Calculations on N at the Ir(111)/β-Si3N4(0001) coincidence interface (areal solute density 1/1.60 nm⁻², commensurate 25:3 surface cells, θ = 30°, ε(Si3N4) = 3.2%, 3.2%) with r²SCAN (remark: not checked against measurements; an idealized interface, with no sites tried inside the Si3N4; may include a gain of the host's own; the fracture surfaces are metastable; includes a transfer of charge that parted faces wouldn't have) yield a ΔEFS of an interstitial solute, bulk Ir site to Si3N4 fracture surface (negative if bound) of -1.71 eV.